DFT results

## N diffusion into the Al-terminated θ-CuAl2(001) surface, starting at the energetically preferred surface site and ending at the preferred site in the first 2.15 Å below the surface, 1.4 N atoms/nm²
r2SCAN+rVV10 + harmonic transition-state theory on rescaled rev-vdW-DF2 geometries and vibrations results
remark: not checked against measurements
log10 k (k in s⁻¹) at 200 °C: -5.1
log10 k (k in s⁻¹) at 300 °C: -1.9
log10 k (k in s⁻¹) at 400 °C: 0.3

## one H substituting for O in amorphous In-Ga-Zn oxide (In:Ga:Zn = 2:3:1), EF at the CBM, chemical potentials referenced to ½O2 and ½H2
DD-PBE0 results
remark: a learned potential made the glass; not checked against measurements
σ of the defect formation energy E^f over all sampled sites for q = +1: 0.46 eV

## the aqueous cleavage of the Si-O bond of Si(OH)2F-OSiH3 (a cluster model of SiO2) by HF2⁻, 3 further explicit waters, etchant at 1 mol/L, associative path
r2SCAN-D4/SMD//B3LYP-D4 results
remark: this method missed its lab check
complexation free energy at 25 °C (reactant complex minus separated reactants): -0.2 kJ mol⁻¹
ΔG‡(TS1) vs. separated reactants (Si–F formation, 25 °C): 19.5 kJ mol⁻¹
free energy of the adduct intermediate relative to the isolated reactants at 25 °C: -1.7 kJ mol⁻¹
G(TS2) − G(separated reactants) for Si–O bond breaking with H transfer at 25 °C: 30.8 kJ mol⁻¹
relative Gibbs energy of the post-reaction complex (25 °C, separated reactants as zero): -2.9 kJ mol⁻¹

## gas-phase reaction InCl(NMe2)2 → In(NMe2)2 + Cl
a collision-limit estimate on CCSD(T)//PBE0-D3(BJ) results
remark: not checked against measurements; a structure keeps a stray imaginary mode; the program warned about an electronic state
log10 of the upper-bound first-order rate constant (s⁻¹) in the high-pressure limit at 200 °C: -25.8
log10 of the upper-bound first-order rate constant (s⁻¹) in the high-pressure limit at 300 °C: -18.3
log10 of the upper-bound first-order rate constant (s⁻¹) in the high-pressure limit at 400 °C: -13.0